First-principles data

Within PBEsol+DMFT, SrMnBi2 in I-4m2 (at 1.5 GPa) is found to have a calculated energy band gap of 0.00 eV.
TiPtSe2Te2 in P-3m1 was studied in HSE12, where its calculated energy band gap equals 0.00 eV.
Within DFT-HSE06, SnSeO in P3_1 (+0.5% (0001) biaxial strain) is found to have a calculated energy band gap of 2.06 eV.
Within DFT-HSE06, TaNbVN3 in P3m1 (+1% (0001) biaxial strain) is found to have a calculated energy band gap of 0.00 eV.
TiW2Re4 in I4mm was studied in DFT-PBEsol, where its calculated energy band gap equals 0.00 eV.
MoNiAg2Al6 in Amm2 (uniaxial strain ∥ [100]: -3%) was studied in SCAN, where its calculated energy band gap equals 0.00 eV.
Within DFT-PBEsol, PuOs2 in P63/mmc (+0.75% shear strain between [1-100] and [11-20]) is found to have a calculated energy band gap of 0.00 eV.
Within DFT-HSE06, Cu2HgSnS3Te in Cm (applied [001]–[010] shear of +1.8%) (remark: doubtful) is found to have a calculated energy band gap of 0.53 eV.
Within DFT-HSE06, NaLi2AcP2 in P-3m1 (ε = +1.6% along [0001], all other strain components zero) is found to have a calculated energy band gap of 1.47 eV.
Ba2Se3 in P-1 was studied in DFT-PBEsol, where its calculated energy band gap equals 1.22 eV.
SnMn2SeS2 in C2/m (on the lattice of SnPt2SeS2) was studied in DFT-HSE06, where its calculated energy band gap equals 0.00 eV.
Within DFT (LDA), ZrZnSnAl in Pmmm is found to have a calculated energy band gap of 0.00 eV.
MgCdCu3Ga in P6_3mc was studied in HSE12, where its calculated energy band gap equals 0.00 eV.
Ca2NiO4 in I4/mmm (ferromagnetic (001) sheets with alternating magnetization) was studied in DFT-HSE06, where its calculated energy band gap equals 0.00 eV.
Ti2NbSiGe5 in C2 (at 4 GPa) was studied in MS-PBEl, where its calculated energy band gap equals 0.00 eV.
Within DFT-PBEsol, Ti2BN in Cmcm (ε = +3% along [010], all other strain components zero) is found to have a calculated energy band gap of 0.00 eV.
ordered Hg0.75Zn0.25Se in Amm2 (+1.5% equibiaxial strain in (100), other strain components zero) was studied in DFT-PBEsol, where its calculated energy band gap equals 0.00 eV.
SrSn2Se3 in Immm (uniaxial strain ∥ [010]: -2.4%) was studied in mBJ, where its calculated energy band gap equals 0.92 eV.
ZrFe4Al8 in I4/mmm (at 5 GPa) was studied in HISS, where its calculated energy band gap equals 0.00 eV.
Within DFT-HSE06, Co2Rh3Pt2 in C2/m is found to have a calculated energy band gap of 0.00 eV.
TaNb5C3Te6 in Cm (on the lattice of TaNb5C3Se6) was studied in DFT-r2SCAN, where its calculated energy band gap equals 0.00 eV.
Within DFT-HSE06, ordered ZrGa0.75Al0.25 in Pmm2 is found to have a calculated energy band gap of 0.00 eV.
Within DFT-PBEsol, orthorhombic perovskite MgTiO3 in Pnma is found to have a calculated energy band gap of 2.44 eV. In experiments on MgTiO3 (R-3), the band gap is 3.7 eV (298 K).
KSiN5O2 in P2_1/c was studied in DFT-HSE06, where its calculated energy band gap equals 2.67 eV.
Within DFT-HSE06, GdCoPb5 in P4/mmm (+2% equibiaxial strain in (001), other strain components zero) is found to have a calculated energy band gap of 0.00 eV.
Ag3Cd2BiO6 in C2/m was studied in DFT (LDA), where its calculated energy band gap equals 0.00 eV.
Within HSE12s, Hf2SnS4Se2 in P3m1 (at 1 GPa) is found to have a calculated energy band gap of 1.25 eV.
Within DFT-HSE06, UPd2Si2 in I4/mmm (+3.6% equibiaxial strain in (001), other strain components zero) is found to have a calculated energy band gap of 0.00 eV. Measurements on unstrained UPd2Si2 (ThCr2Si2 type, I4/mmm) find a band gap of 0 eV (a metal, no gap).
Ba2LaNbO6 in C2/m (uniaxial strain ∥ [010]: +1.5%) was studied in DFT-HSE06, where its calculated energy band gap equals 4.61 eV.
Within DFT-PBEsol, NbMoCo4 in F-43m (fixed MnNbCo4 cell) is found to have a calculated energy band gap of 0.00 eV.
ZnGeN2 in R3m was studied in DFT-HSE06, where its calculated energy band gap equals 0.53 eV. When ZnGeN2 (Pna21) is measured, the band gap is 3.2 eV.
Within GW (G₀W₀@r2SCAN), TiGa2F8 in C2/m is found to have a calculated energy band gap of 5.13 eV.